[r2SCAN] Nb2W3Mo6 (space group C2/m): average volume per atom = 16.1 Å³ per atom
[PET-OMat-S (machine-learned potential)] (010)-oriented orthorhombic TiV2O5 surface (space group Cmcm, #63), 9.6 Å thick: surface energy σ = 0.96 J m⁻²